monoclinic Y-Au-Sn compound YAu2Sn2 (P21/m, #11) / r2SCAN / resistivity times mean free path along worst axis 55.2 ×10⁻¹⁶ Ω m²
hexagonal Ta2Fe3Si (tantalum iron silicide) (P63/mmc, #194) / r2SCAN / resistivity times mean free path along worst axis 17.2 ×10⁻¹⁶ Ω m²
tetragonal Ru4Ga3B2 (ruthenium gallium boride) (P4/mmm, #123) / r2SCAN / resistivity times mean free path along worst axis 32.1 ×10⁻¹⁶ Ω m²
monoclinic Cu-Zn-Al compound Cu4Zn5Al (C2/m, #12) / r2SCAN / resistivity times mean free path along worst axis 14.4 ×10⁻¹⁶ Ω m²